Simulation summary

| formula | symmetry | theory | density of states within about 0.4 eV of the Fermi energy [states/eV per atom] |
|---|---|---|---|
| AgCa₅ | P4/mmm | r2SCAN+SOC | 0.958 |